Relaxed structures from a DFT study of these cases:
- an N dangling bond (backed by two Al and one Ga) with O in place of the N near the interface of Si3N4 on the polar faces of Al0.25Ga0.75N
- an N dangling bond (backed by two Al and one Ga) near the interface of Si3N4 on the polar faces of Al0.25Ga0.75N

They can include metastable forms and reference structures, such as a clean host or a free molecule. Learned potentials proposed many of the starting structures, and made any amorphous part.

A periodic cell (Al20Ga55H20N145OSi50), relaxed in HSE06:
291
Lattice="11.4786 0 0 -0.4415 11.4701 0 -0.3003 -0.2072 23.7841" pbc="T T T"
H 7.366 10.295 0.016
N 10.214 1.18 0.472
N 0.036 6.659 0.53
N 9.177 4.411 0.676
N 6.998 1.978 0.795
N 3.83 2.713 0.831
N 0.75 3.529 0.836
N 6.095 5.032 0.762
N 4.308 11.075 0.768
N 8.322 7.396 0.913
N 5.243 8.047 0.914
N 2.101 8.908 0.85
N 1.627 0.406 0.963
N 3.1 5.811 0.959
O 10.585 9.702 1.006
N 7.51 10.413 1.006
Ga 8.75 2.492 1.242
Ga 10.15 7.864 1.336
Al 9.295 10.948 1.321
Ga 6.556 0.266 1.409
Ga 3.36 0.888 1.433
Al 0.409 1.682 1.358
Ga 5.692 3.19 1.392
Ga 10.951 4.879 1.393
Ga 7.842 5.585 1.434
Ga 1.79 7.055 1.376
Al 0.82 10.188 1.447
Ga 2.581 4.098 1.456
Al 4.766 6.271 1.451
Ga 6.987 8.635 1.547
Ga 3.892 9.332 1.493
N 8.797 2.519 3.249
N 9.232 10.945 3.243
N 0.363 1.761 3.274
N 10.967 4.851 3.305
N 10.107 7.843 3.294
N 0.874 10.081 3.35
N 6.533 0.203 3.36
N 3.498 0.957 3.38
N 5.667 3.323 3.351
N 2.579 4.057 3.402
N 7.83 5.553 3.358
N 4.83 6.331 3.372
N 1.736 7.116 3.372
N 3.901 9.322 3.418
N 6.952 8.616 3.453
Ga 1.693 0.452 3.923
Ga 10.102 1.246 3.943
Ga 7.002 2.012 3.92
Ga 9.205 4.29 3.946
Al 3.045 5.831 3.92
Ga 10.552 9.653 3.929
Ga 3.908 2.757 3.984
Ga 0.806 3.525 3.964
Al 6.093 5.058 3.969
Ga -0.029 6.61 3.995
Ga 8.335 7.345 3.978
Al 5.219 8.08 4.013
Al 2.146 8.856 4.004
Ga 7.46 10.439 3.969
Ga 4.351 11.145 4.029
N 3.002 5.844 5.847
N 1.698 0.464 5.895
N 10.101 1.23 5.895
N 6.991 1.958 5.895
N 3.899 2.752 5.926
N 0.778 3.546 5.918
N 9.255 4.302 5.897
N 6.111 5.044 5.855
N -0.028 6.56 5.943
N 8.339 7.361 5.913
N 5.196 8.13 5.892
N 2.169 8.852 5.903
N 10.539 9.652 5.883
N 7.426 10.456 5.921
N 4.373 11.13 5.981
Al 6.551 0.214 6.53
Ga 8.764 2.5 6.51
Ga 5.672 3.259 6.529
Ga 2.573 4.052 6.52
Al 10.985 4.802 6.522
Ga 7.877 5.559 6.496
Ga 4.777 6.32 6.513
Al 1.726 7.094 6.492
Ga 10.116 7.875 6.534
Ga 6.979 8.646 6.504
Al 3.899 9.366 6.524
Ga 0.835 10.148 6.547
Ga 9.215 10.918 6.543
Ga 3.458 0.966 6.563
Ga 0.388 1.74 6.558
N 6.539 0.216 8.434
N 10.993 4.79 8.418
N 7.829 5.553 8.431
N 1.728 7.094 8.382
N 6.948 8.626 8.448
N 3.926 9.329 8.413
N 3.426 1.001 8.524
N 0.419 1.701 8.527
N 8.759 2.502 8.452
N 5.634 3.284 8.487
N 2.613 4.007 8.48
N 4.829 6.315 8.473
N 10.108 7.91 8.475
N 0.848 10.191 8.52
N 9.213 10.914 8.494
Ga 9.2 4.31 9.028
Al 6.108 5.032 9.05
Ga -0.037 6.602 9.025
Ga 8.315 7.359 9.016
Al 5.225 8.089 9.028
Ga 10.089 1.236 9.107
Ga 6.982 1.999 9.09
Al 3.9 2.758 9.101
Ga 0.846 3.516 9.13
Ga 3.024 5.814 9.09
Ga 2.156 8.857 9.108
Ga 7.429 10.409 9.084
Ga 4.313 11.133 9.064
Al 1.72 0.453 9.165
Ga 10.561 9.693 9.19
N 6.128 4.999 10.943
N -0.018 6.64 10.949
N 8.343 7.379 10.924
N 5.212 8.083 10.916
N 3.903 2.765 11.001
N 9.196 4.312 10.951
N 2.965 5.841 11.037
N 7.431 10.41 11.048
N 4.266 11.046 11.004
N 1.688 0.451 11.088
N 10.068 1.294 11.051
N 7.038 1.98 11.061
N 0.82 3.496 11.126
N 2.178 8.805 11.076
N 10.557 9.753 11.209
Ga 10.968 4.864 11.526
Ga 6.465 0.167 11.592
Al 0.354 1.707 11.644
Al 8.787 2.578 11.576
Ga 5.669 3.228 11.628
Ga 7.861 5.618 11.581
Ga 4.783 6.269 11.557
Ga 10.097 7.898 11.603
Ga 6.983 8.594 11.564
Al 3.926 9.263 11.6
Ga 3.476 0.965 11.703
Al 1.668 7.071 11.675
Ga 2.604 4.057 11.781
Ga 9.131 11.026 11.753
Ga 0.943 10.116 11.865
H 0.238 1.507 13.223
H 3.708 1.12 13.286
N 6.095 0.025 13.425
N 8.942 2.944 13.382
N 10.795 5.197 13.452
N 8.075 5.765 13.495
N 5.008 6.1 13.455
N 1.385 7.156 13.547
N 9.984 7.81 13.495
N 6.973 8.273 13.45
N 4.052 8.685 13.553
N 5.569 3.138 13.733
N 2.946 4.279 13.659
N 9.019 0.004 13.807
N 1.569 9.832 13.814
H 6.539 3.393 13.948
H -0.02 4.532 13.876
Si 9.151 4.563 13.928
H 4.259 9.617 13.944
Si 8.389 7.407 14.006
Si 5.483 7.611 14.041
Si -0.221 6.838 14.114
Si 4.546 4.651 14.216
H 0.45 2.648 14.307
Si 2.377 8.346 14.313
H 9.316 10.983 14.36
Si 5.609 1.353 14.455
Si 6.954 11.195 14.489
Si 8.841 1.726 14.567
N 0.553 3.39 15.009
Si 2.171 3.907 15.125
Si 0.896 10.605 15.11
N 7.262 1.391 15.151
N 1.526 0.806 15.381
N 10.672 10.654 15.53
N 9.203 4.316 15.595
N 3.366 2.747 15.708
N 8.456 7.853 15.712
N 4.658 0.478 15.77
N 10.1 1.839 15.766
N 5.682 7.656 15.752
N 6.583 10.181 15.787
N 4.694 4.839 15.948
N -0.394 6.788 15.865
Si 10.616 3.46 16.025
N 2.802 8.048 16.004
Si -0.098 0.81 16.136
Si 3.022 1.186 16.144
H 9.038 5.105 16.203
N 1.938 5.256 16.254
Si 7.028 8.591 16.288
Si 9.798 7.582 16.746
Si 4.367 7.933 16.745
N 1.279 10.023 16.747
Si 4.527 3.35 16.843
Si 5.264 10.87 16.775
H 6.407 2.061 16.926
Si 0.482 5.753 17.006
Si 3.431 5.399 17.056
Si -0.371 10.2 17.149
Si 2.504 9.164 17.444
N 4.236 9.58 17.374
N 11.062 4.216 17.468
N 5.682 2.365 17.581
H 6.807 6.048 17.686
N 2.587 1.364 17.789
N 10.292 8.915 17.785
N -0.149 0.315 17.859
N 9.396 6.432 17.942
N 6.837 0.126 18.031
N 4.045 6.708 17.951
N 7.073 8.772 18.004
N 3.489 4.012 18.062
H 2.031 0.626 18.193
N 0.594 6.75 18.44
H 8.743 2.144 18.524
Si 7.924 5.993 18.644
Si 7.359 10.364 18.729
Si 2.667 2.737 18.799
Si 10.057 3.893 18.905
Si 5.898 1.285 19.009
N 9.649 2.211 18.978
N 8.35 4.431 19.196
Si 10.559 6.519 19.23
N 2.105 8.848 19.18
Si 10.361 0.685 19.276
N 8.969 10.675 19.35
Si 10.099 9.299 19.484
Si 6.494 8.127 19.567
Si 4.265 6.284 19.671
N 4.973 -0.058 19.809
N 1.294 3.037 19.828
Si 1.595 7.271 19.784
N 10.925 4.983 19.933
N 3.806 2.301 19.984
N 5.416 4.91 20.029
N 2.554 5.866 20.126
N 7.487 6.858 20.093
N 4.887 7.93 20.119
N 6.39 2.489 20.224
N 9.881 7.78 20.171
N 6.63 9.757 20.166
Si 7.099 4.059 20.292
N 2.133 0.324 20.357
N -0.03 9.892 20.423
Si 1.712 10.068 20.417
Si 1.118 4.665 20.469
Si 4.889 3.371 20.614
Si 4.775 9.744 20.648
Si 3.765 0.737 20.653
Si 1.123 1.602 20.905
N 10.986 0.935 20.996
H -0.394 10.683 20.964
Si 8.675 7.372 21.319
H 0.143 8.23 21.349
N 0.686 7.369 21.394
N 3.132 9.893 21.514
Si 7.248 10.084 21.767
N 8.372 0.267 22.02
N 7.344 4.324 22.032
N 0.762 4.834 22.185
N 9.537 6.028 22.211
N 8.152 8.718 22.182
H 7.567 0.823 22.324
N 4.06 0.942 22.332
N 4.505 3.645 22.271
N 5.521 10.152 22.251
Si 9.813 1.24 22.375
N 1.661 2.3 22.396
N 10.103 3.025 22.388
H 5.462 6.142 22.391
Si -0.178 6.249 22.485
Si 8.955 4.402 22.685
Si 5.761 4.752 22.79
Si 4.045 10.829 22.8
Si 3.417 2.414 22.894
Si 0.361 3.351 22.895
H 1.862 8.696 23.614
H 7.962 7.369 23.688
H 4.977 7.894 23.679

A periodic cell (Al20Ga55H20N145OSi50, charge +1, net moment 1 μB), relaxed in HSE06:
291
Lattice="11.4786 0 0 -0.4415 11.4701 0 -0.3003 -0.2072 23.7841" pbc="T T T"
H 7.369 10.283 0.02
N 10.213 1.181 0.471
N 0.036 6.66 0.533
N 9.176 4.412 0.678
N 6.997 1.978 0.795
N 3.83 2.713 0.833
N 0.75 3.529 0.837
N 6.093 5.031 0.765
N 4.306 11.077 0.769
N 8.321 7.395 0.917
N 5.242 8.047 0.918
N 2.101 8.907 0.853
N 1.626 0.406 0.964
N 3.099 5.809 0.962
O 10.584 9.7 1.007
N 7.509 10.411 1.008
Ga 8.748 2.491 1.244
Ga 10.149 7.863 1.338
Al 9.295 10.945 1.321
Ga 6.558 0.265 1.409
Ga 3.358 0.888 1.437
Al 0.409 1.681 1.359
Ga 5.692 3.188 1.396
Ga 10.951 4.877 1.397
Ga 7.84 5.584 1.438
Ga 1.791 7.054 1.38
Al 0.82 10.187 1.448
Ga 2.581 4.097 1.461
Al 4.764 6.271 1.456
Ga 3.891 9.332 1.495
Ga 6.986 8.633 1.552
N 9.231 10.941 3.244
N 0.362 1.758 3.276
N 8.796 2.516 3.251
N 10.966 4.848 3.309
N 10.107 7.839 3.297
N 6.532 0.2 3.362
N 3.497 0.955 3.384
N 5.665 3.32 3.355
N 2.578 4.054 3.408
N 7.829 5.55 3.362
N 4.828 6.327 3.377
N 1.736 7.112 3.376
N 3.9 9.319 3.421
N 0.873 10.078 3.351
N 6.951 8.613 3.458
Ga 1.691 0.448 3.921
Ga 10.1 1.242 3.941
Ga 7.001 2.008 3.92
Ga 9.204 4.287 3.946
Al 3.044 5.828 3.921
Ga 10.551 9.649 3.928
Ga 3.907 2.754 3.986
Ga 0.805 3.521 3.965
Al 6.092 5.054 3.971
Ga -0.03 6.607 3.996
Ga 8.334 7.341 3.979
Al 5.218 8.077 4.015
Al 2.145 8.852 4.005
Ga 7.459 10.436 3.969
Ga 4.35 11.141 4.029
N 1.697 0.458 5.896
N 10.099 1.224 5.896
N 6.99 1.953 5.898
N 3.898 2.746 5.933
N 0.777 3.541 5.923
N 9.253 4.296 5.9
N 6.109 5.038 5.86
N 3.001 5.838 5.853
N -0.029 6.555 5.947
N 8.337 7.356 5.916
N 5.194 8.123 5.897
N 2.168 8.845 5.907
N 10.537 9.646 5.885
N 7.425 10.451 5.923
N 4.371 11.124 5.984
Al 6.55 0.208 6.526
Ga 8.764 2.494 6.506
Ga 5.673 3.253 6.526
Ga 2.571 4.046 6.517
Al 10.983 4.798 6.519
Ga 7.875 5.553 6.494
Ga 4.776 6.315 6.511
Al 1.724 7.088 6.492
Ga 10.115 7.87 6.53
Ga 6.978 8.64 6.501
Al 3.898 9.36 6.522
Ga 0.833 10.141 6.543
Ga 9.213 10.912 6.538
Ga 3.456 0.957 6.558
Ga 0.386 1.732 6.552
N 6.538 0.208 8.435
N 10.989 4.784 8.42
N 7.826 5.546 8.434
N 1.728 7.084 8.388
N 6.945 8.618 8.45
N 3.923 9.32 8.416
N 3.425 0.99 8.527
N 0.417 1.692 8.528
N 8.759 2.494 8.453
N 5.634 3.276 8.493
N 2.612 3.998 8.489
N 4.825 6.306 8.48
N 10.106 7.902 8.476
N 0.847 10.182 8.521
N 9.212 10.907 8.494
Ga 9.196 4.302 9.021
Al 6.108 5.026 9.045
Ga -0.041 6.596 9.021
Ga 8.314 7.352 9.01
Al 5.223 8.082 9.024
Ga 10.087 1.227 9.103
Ga 6.985 1.989 9.08
Al 3.901 2.744 9.085
Ga 0.836 3.506 9.111
Ga 3.023 5.806 9.082
Ga 2.154 8.85 9.103
Ga 7.429 10.4 9.076
Ga 4.313 11.124 9.056
Al 1.717 0.444 9.161
Ga 10.559 9.685 9.181
N 9.193 4.304 10.949
N 6.126 4.995 10.949
N -0.02 6.633 10.95
N 8.34 7.372 10.922
N 5.207 8.071 10.919
N 3.908 2.747 11.002
N 7.431 10.4 11.045
N 4.267 11.034 11.003
N 1.684 0.441 11.091
N 10.068 1.287 11.052
N 7.038 1.97 11.059
N 0.817 3.489 11.125
N 2.965 5.822 11.057
N 2.175 8.792 11.078
N 10.555 9.744 11.206
Ga 10.96 4.86 11.518
Ga 6.468 0.155 11.582
Al 0.35 1.697 11.641
Al 8.787 2.57 11.572
Ga 5.679 3.221 11.602
Ga 7.866 5.614 11.575
Ga 4.788 6.264 11.552
Ga 10.093 7.892 11.597
Ga 6.982 8.587 11.557
Al 3.922 9.253 11.594
Ga 3.474 0.938 11.698
Ga 2.606 4.024 11.693
Al 1.661 7.063 11.673
Ga 9.132 11.016 11.743
Ga 0.934 10.103 11.856
H 0.246 1.544 13.227
H 3.704 1.118 13.278
N 6.111 0.021 13.42
N 8.928 2.942 13.381
N 10.777 5.194 13.448
N 6.965 8.266 13.447
N 8.055 5.76 13.497
N 4.971 6.103 13.47
N 9.98 7.802 13.492
N 1.399 7.111 13.559
N 4.044 8.682 13.554
N 2.997 4.247 13.703
N 9.031 -0.002 13.805
N 5.591 3.138 13.751
N 1.55 9.803 13.814
H 6.578 3.371 13.919
H -0.042 4.527 13.868
Si 9.136 4.56 13.928
H 4.244 9.616 13.943
Si 8.383 7.404 14.007
Si 5.474 7.628 14.047
Si -0.231 6.83 14.114
H 0.464 2.671 14.311
Si 4.652 4.652 14.27
Si 2.373 8.333 14.321
H 9.331 10.977 14.357
Si 5.646 1.342 14.452
Si 6.97 11.182 14.484
Si 8.853 1.717 14.56
N 0.544 3.418 15.013
Si 0.892 10.599 15.105
N 7.278 1.38 15.153
Si 2.127 3.953 15.21
N 1.529 0.808 15.355
N 10.672 10.66 15.53
N 9.189 4.322 15.598
N 3.344 2.794 15.67
N 8.452 7.855 15.712
N 4.661 0.512 15.752
N 10.111 1.849 15.756
N 5.678 7.66 15.754
N 6.58 10.181 15.785
N -0.397 6.795 15.865
Si 10.598 3.472 16.036
N 4.733 4.849 15.98
N 2.801 8.047 16.012
Si -0.095 0.813 16.133
Si 3.023 1.198 16.103
H 9.021 5.115 16.201
N 1.949 5.299 16.274
Si 7.027 8.593 16.295
N 1.279 10.032 16.743
Si 9.794 7.591 16.751
Si 4.368 7.952 16.751
Si 5.27 10.886 16.774
H 6.42 2.072 16.933
Si 4.543 3.361 16.856
Si 0.468 5.777 17.023
Si 3.452 5.423 17.081
Si -0.37 10.208 17.152
Si 2.5 9.174 17.448
N 4.23 9.602 17.36
N 11.068 4.229 17.468
N 5.681 2.365 17.576
N 2.587 1.401 17.746
H 6.814 6.054 17.685
N 10.29 8.924 17.785
N -0.138 0.328 17.855
N 9.4 6.44 17.947
N 6.833 0.136 18.028
N 3.481 4.01 18.041
N 4.062 6.727 17.963
N 7.069 8.779 18.006
H 2.004 0.665 18.119
N 0.591 6.768 18.446
H 8.72 2.162 18.586
Si 7.926 6.001 18.649
Si 7.359 10.374 18.73
Si 2.669 2.739 18.802
Si 10.059 3.904 18.912
Si 5.891 1.288 19.019
N 9.658 2.223 18.968
N 8.354 4.439 19.2
Si 10.558 6.531 19.242
N 2.109 8.857 19.178
Si 10.365 0.695 19.276
N 8.971 10.688 19.34
Si 10.097 9.309 19.486
Si 6.498 8.137 19.576
Si 4.274 6.299 19.692
N 4.974 -0.058 19.807
N 1.304 3.045 19.828
Si 1.597 7.281 19.791
N 10.932 4.992 19.933
N 3.831 2.296 19.957
N 5.414 4.913 20.023
N 2.558 5.874 20.12
N 7.488 6.864 20.095
N 4.891 7.941 20.13
N 6.399 2.495 20.221
N 9.877 7.792 20.176
N 6.634 9.768 20.167
N 2.135 0.338 20.335
Si 7.104 4.067 20.298
N -0.028 9.902 20.417
Si 1.712 10.08 20.412
Si 1.122 4.672 20.476
Si 4.895 3.374 20.615
Si 3.766 0.737 20.652
Si 4.776 9.752 20.654
Si 1.123 1.607 20.907
N 10.987 0.94 20.993
H -0.393 10.691 20.962
Si 8.674 7.379 21.328
N 0.686 7.373 21.392
H 0.144 8.236 21.351
N 3.129 9.907 21.509
Si 7.247 10.095 21.773
N 8.372 0.276 22.017
N 7.343 4.33 22.034
N 0.764 4.839 22.188
N 9.538 6.032 22.211
N 8.146 8.726 22.185
H 7.568 0.832 22.326
N 4.058 0.949 22.328
N 4.502 3.647 22.267
N 5.519 10.162 22.251
Si 9.813 1.244 22.381
N 1.662 2.304 22.394
N 10.104 3.03 22.387
H 5.455 6.141 22.392
Si -0.177 6.253 22.492
Si 8.955 4.405 22.689
Si 5.759 4.754 22.796
Si 4.043 10.836 22.805
Si 3.415 2.417 22.899
Si 0.361 3.354 22.898
H 1.861 8.694 23.617
H 7.957 7.367 23.692
H 4.977 7.889 23.683
